DFT results

amorphous HfO2 with 6.7 OH/nm², GaCl3 adsorbed on a full inhibitor layer of (dimethylamino)trimethylsilane (bound by SiMe3(NMe2) + H* → SiC3H9* + C2H7N; 2.5 per nm²), less one molecule per cell,, 1.19 nm² of surface per supercell; transition-state theory on rev-vdW-DF2//r2SCAN+rVV10 (remark: not checked against measurements; one patch of a glass that a learned potential made; with estimated vibrations); Arrhenius activation energy of molecular desorption at 250 °C: 1.62 eV; log10 k_des (k_des in s⁻¹) for desorption of the intact molecule at 150 °C: -1.1; log10 k_des (k_des in s⁻¹) for desorption of the intact molecule at 250 °C: 2.6; log10 k_des (k_des in s⁻¹) for desorption of the intact molecule at 350 °C: 5.1
pristine Ru(0001), reaction Ru(EtCp)2 → C14H17Ru* + H* (by C-H scission; Ru(EtCp)2 = bis(ethylcyclopentadienyl)ruthenium) at a full inhibitor layer of benzenethiol (bound by PhSH → C6H5S* + ½ H2; 1.9 per nm²), 1.57 nm² of surface per supercell; rev-vdW-DF2//r2SCAN+rVV10 (remark: not checked against measurements; the inhibitors move aside, over an unknown barrier); transition-state energy referenced to the reactants at infinite separation: 0.56 eV; energy barrier with respect to the adsorbed state: 1.25 eV; increase in TS energy caused by the inhibitor, relative to the uninhibited surface, each at its best site: 2.40 eV; energy of the adsorbed products relative to the separated reactants: 0.34 eV
pristine Cu(110), reaction Ru(EtCp)2 → Ru(EtCp)* + EtCp* (Ru(EtCp)2 = bis(ethylcyclopentadienyl)ruthenium), 1.08 nm² of surface per supercell; r2SCAN+rVV10 (remark: not checked against measurements); energy of the adsorbed products relative to the separated reactants: -2.22 eV
TiN(100) (clean surface), reaction Ru(tmm)(CO)3 → Ru(tmm)(CO)2* + CO* (Ru(tmm)(CO)3 = tricarbonyl(trimethylenemethane)ruthenium) at a full inhibitor layer of methanesulfonic acid (bound by MeSO3H → CH3SO3* + ½ H2; 5.6 per nm²), less one molecule per cell,, 1.78 nm² supercell, gas pressure 10 Pa; transition-state theory on rev-vdW-DF2//r2SCAN+rVV10 (remark: not checked against measurements; its electronic state is in doubt; with estimated vibrations); Arrhenius parameter E_a for the rate constant from the adsorbed state at 250 °C: 1.82 eV; log10(k/s⁻¹) from the adsorbed state at 250 °C: -6.3; log10 of the backward rate constant (s⁻¹) at 250 °C: 2.5; log₁₀ of the forward reaction rate per surface site (s⁻¹) at 250 °C, back reaction ignored: -14.3
pristine W(110), reaction HfCpCl3 → Hf(C5H5)Cl2* + Cl* (HfCpCl3 = trichloro(cyclopentadienyl)hafnium) at a full inhibitor layer of butanethiol (bound by BuSH → C4H9S* + ½ H2; 6.1 per nm²), less one molecule per cell,, 1.48 nm² of surface per supercell; rev-vdW-DF2//r2SCAN+rVV10 (remark: not checked against measurements; the inhibitors move aside, over an unknown barrier; the reference layer relaxed to a lower form); energy of the adsorbed products relative to the separated reactants: 1.38 eV
pristine Mo(110), reaction C4H11OSi* → CH3* + C3H8OSi* at a full inhibitor layer of methoxytrimethylsilane (bound by SiMe3(OMe) → SiC4H11O* + ½ H2; 2.6 per nm²), 1.54 nm² of surface per supercell; r2SCAN+rVV10 (remark: this method missed its lab check on layers' densities and losses; a higher saddle may lie on the way; other bonds change too); activation energy: 0.74 eV
amorphous SiO2 with 4.1 OH per nm², reaction Ir(MeCp)(chd) → Ir(MeCp)* + chd (Ir(MeCp)(chd) = (1,3-cyclohexadiene)(methylcyclopentadienyl)iridium), 1.45 nm² cell; HSE06-D3(BJ)//r2SCAN+rVV10 (remark: not checked against measurements; one patch of a glass that a learned potential made; the slab has a lower form); E(separated products) − E(separated reactants): 3.25 eV; overall reaction energy, separated reactants to separated products (annealed surface): 2.79 eV